Simulation summary

According to PET-MAD-S 1.6 (machine-learned potential), trigonal Zr2NbN3 (space group P-3m1) (under biaxial strain of +1% in the (0001) plane) has an average volume per atom of 11.8 Å3/atom.
According to PBE+U, orthorhombic KCrOF3 (space group Pbam) has an average volume per atom of 15.9 Å3/atom.
According to PET-OMAD-S (machine-learned potential), cubic Ba2ZrTiO6 (space group Fm-3m) (ε_[110] = -0.5%, uniaxial) has an average volume per atom of 13.5 Å3/atom.
At the EAM (force field) level, trigonal PtNiCu3 (space group P3m1) shows an average volume per atom of 13.0 Å3/atom.